According to rev-vdW-DF2, cyclo[CH2CH2CH2CH2CH]* + * → cyclo[CH2CH2CH2CHCH]* + H* over Mo(111) (remark: this method missed its lab check) has an activation barrier from the adsorbed reactant of 0.28 eV.

At the RPBE//rev-vdW-DF2 level, the elementary step CH2C(CH2)CH2O* + * → CH2C(CH2)CHO* + H* on Ru(10-11) (remark: the saddle is mainly another motion than the bond's breaking) shows an activation barrier from the adsorbed reactant of 0.38 eV.